Simulation summary

GGA-PBE run on CoPtSi2 (P4/mmm, tetragonal) (remark: doubtful: it includes the strain energy of another functional's geometry) finished: E_form = -0.24 eV per atom
PET-MAD-S 1.6 (machine-learned potential) run on Mg6S4SeTe (P3m1, trigonal) finished: E_form = -1.51 eV per atom